| compound | space group | system | experiment | method | remark | calculated energy band gap [eV] |
|---|---|---|---|---|---|---|
| Cd2Mg2SeTe3 | Pmm2 | - | - | HSE06 hybrid DFT | - | 2.11 |
| paratellurite (TeO2) | - | - | optical gap 3.75 eV (α) | DD-r2SCANH | - | 4.80 |
| ZnBiI | Cmcm | +1.6% uniaxial strain along [001] | - | HSE06+D3(BJ) | - | 0.42 |
| MgGeF6 | Fm-3m | - | - | DFT-LDA | - | 5.65 |
| Cs3Rb5Se4 | Pm | - | - | HSE06 hybrid DFT | - | 2.55 |
| IrPS | P2_13 | under uniaxial strain of +1.2% in the [001] direction | - | r2SCAN+rVV10 | - | 2.09 |
| Ga6Ir2CeLa | Amm2 | - | - | HSE06 hybrid DFT | - | 0.00 |
| Cu2SrSiSe4 | I-42m | - | - | HISS | - | 2.35 |
| GaIn4AsSb4 | Imm2 | at p = 4.5 GPa | - | r2SCAN+SOC | doubtful: the gap is so narrow that the bands may be crossed or inverted | 0.08 |
| ScSbNi2O6 | R3 | ε_biax = -1.5% in the (11-20) plane | - | GW (G0W0 from r2SCAN) | not the ground state | 4.05 |
| ZrHf3CN3 | P3m1 | - | - | HSE06 hybrid DFT | - | 0.00 |
| Mg2Be2STe3 | P-4m2 | - | - | DD-RSH-CAM | - | 3.04 |
| Au2AgTeSe3I | Cm | uniaxial [001] strain of +3%, laterally clamped | - | HSE06 hybrid DFT | - | 1.36 |
| purple plague (Al2Au) | - | ε_biax = +2.4% in the (001) plane | unstrained Al2Au (Fm-3m): band gap 0 eV (a metal, no gap) | HSE06 hybrid DFT | - | 0.00 |
| ScZn2LiSe4 | I-42m | - | - | HSE06 hybrid DFT | - | 3.16 |
| W2TaZrGe2 | P4mm | - | - | optB86b-vdW | - | 0.00 |